Calculated properties

- Pd14ZnAl (P4/mmm), Pt_Pd center (site 1 of 5), 1 in 28: r²SCAN-L electronic density of states near the Fermi level (within about 0.4 eV) 1.124 states/eV per atom